{"compound": "TiZnIr2", "space_group": "P4/mmm", "method": "LDA", "remark": "doubtful: the cell and its end members may not have kept one structure", "excess enthalpy over a mechanical mixture of Pm-3m TiIr3 and Pm-3m TiZn3 [meV per atom]": -86.35}